Calculated properties

Neutral V_Zn in Ru1 Zn3 Zr2 [R-3m, rhombohedral] (24-atom simulation cell, with respect to the elemental phases) was studied in HSE06 (remark: doubtful: it includes the strain energy of another functional's geometry), where its E_form equals 2.02 eV.
A neutral B-on-Pt antisite (12-fold site) in LaPt3B [Pm] (30-atom cell, from the pure elements) was studied in HSE06 (remark: doubtful: it includes the strain energy of another functional's geometry), where its E_form equals 3.66 eV.
Within r2SCAN, neutral V_Pt (site 2 of 3) in Pd1 Pt5 Te12 [C2/m, monoclinic] (36-atom simulation cell, with respect to the elemental phases) (remark: doubtful: it includes the strain energy of another functional's geometry) is found to have an E_form of 2.34 eV.
Neutral V_Mg (site 3 of 3) in Ag4 Cu1 Mg5 [P4/mmm, tetragonal] (40-atom simulation cell, with respect to the elemental phases) was studied in r2SCAN (remark: doubtful), where its E_form equals 1.70 eV.
Neutral V_Ca (site 1 of 2) in Ca3 In12 Mg1 [P4/mmm, tetragonal] (32-atom simulation cell, with respect to the elemental phases) was studied in r²SCAN+SOC (remark: doubtful), where its E_form equals 1.96 eV.
Neutral Zn_Au (next to 1 Zn) in Au2 Ba6 Pt1 Zn1 [R3, rhombohedral] (30-atom simulation cell, with respect to the elemental phases) was studied in r²SCAN+SOC (remark: doubtful: it includes the strain energy of another functional's geometry), where its E_form equals 1.39 eV.
Within PBEsol, neutral N_i in Al4 Ge2 Y3 [P31m, trigonal] (27-atom simulation cell, with respect to the elemental phases) is found to have an E_form of -2.05 eV.
Neutral V_W (4-fold site) in B3 Rh1 W3 [Cmcm, orthorhombic] (42-atom simulation cell, with respect to the elemental phases) was studied in r²SCAN+SOC (remark: doubtful: it includes the strain energy of another functional's geometry), where its E_form equals 2.03 eV.
Neutral N_i in C3 Cr2 La2 [C2/m, monoclinic] (28-atom simulation cell, with respect to the elemental phases) was studied in OFR2 (remark: doubtful: it includes the strain energy of another functional's geometry), where its E_form equals -1.33 eV.
Within PBEsol, neutral V_Zr (site 3 of 4) in C1 N2 Zr3 [P-6m2, hexagonal] (36-atom simulation cell, with respect to the elemental phases) is found to have an E_form of 8.34 eV.
Neutral Pt_i in Ag1 Au1 In3 Pt1 Y3 [P3, trigonal] (27-atom simulation cell, with respect to the elemental phases) was studied in r²SCAN+D3(BJ)-ATM, where its E_form equals 1.03 eV.
Within SevenNet-0 (machine-learned potential), neutral Se_i in Au1 K3 Se2 [R-3c, rhombohedral] (24-atom simulation cell, with respect to the elemental phases) is found to have an E_form of 0.36 eV.
Within PBEsol, neutral Te_Se (site 2 of 2) in Ge6 S3 Se2 Te1 [Cm, monoclinic] (36-atom simulation cell, with respect to the elemental phases) is found to have an E_form of 0.49 eV.
Neutral V_Si in Co1 Si1 Ta4 [P4/mcc, tetragonal] (24-atom simulation cell, with respect to the elemental phases) was studied in r²SCAN-L (remark: doubtful: it includes the strain energy of another functional's geometry), where its E_form equals 3.33 eV.
Neutral V_Se (site 2 of 2) in C3 O1 Se4 Y8 [R-3m, rhombohedral] (32-atom simulation cell, with respect to the elemental phases) was studied in HSE06 (remark: doubtful: it includes the strain energy of another functional's geometry), where its E_form equals 4.38 eV.
A neutral P vacancy (next to 4 In) in In5AlP2As4 [P3m1] (48-atom cell, from the pure elements) was studied in PBEsol, where its E_form equals 2.24 eV.
Within N12, a neutral Ir vacancy (14-fold site) in Sc2Ir5P2 [P4/mmm] (36-atom cell, from the pure elements) (remark: doubtful: it includes the strain energy of another functional's geometry) is found to have an E_form of 2.29 eV.
Within PBEsol+D3(BJ), neutral V_Al (site 1 of 2) in ordered Ga0.25Al0.75Sb [Pmm2, orthorhombic] (32-atom simulation cell, with respect to the elemental phases) (remark: doubtful: it includes the strain energy of another functional's geometry) is found to have an E_form of 2.79 eV.
Neutral V_Np in Ba1 Np1 O8 P2 [C2/c, monoclinic] (48-atom simulation cell, with respect to the elemental phases) was studied in r2SCAN (remark: doubtful: it includes the strain energy of another functional's geometry), where its E_form equals 15.67 eV.
Neutral P_i in Cr1 P1 Pd1 Pt4 [P4/mmm, tetragonal] (28-atom simulation cell, with respect to the elemental phases) was studied in SevenNet-0 (machine-learned potential), where its E_form equals 0.19 eV.
Neutral V_In (next to 12 Cu and 4 In) in Ag1 Cu8 In3 [P3m1, trigonal] (36-atom simulation cell, with respect to the elemental phases) was studied in HSE06 (remark: doubtful: it includes the strain energy of another functional's geometry), where its E_form equals 1.20 eV.
Neutral V_Cs in Cs1 Fe2 S3 [C2/m, monoclinic] (24-atom simulation cell, with respect to the elemental phases) was studied in r2SCAN (remark: doubtful: it includes the strain energy of another functional's geometry), where its E_form equals 3.81 eV.
Within r2SCAN, a neutral Ba vacancy in BaSnZnSb2 [Cc] (30-atom cell, from the pure elements) is found to have an E_form of 3.17 eV.
Within HSE06, neutral V_Ge (site 5 of 8) in C1 Ge8 Sn1 [Cm, monoclinic] (30-atom simulation cell, with respect to the elemental phases) (remark: doubtful: it includes the strain energy of another functional's geometry) is found to have an E_form of 0.22 eV.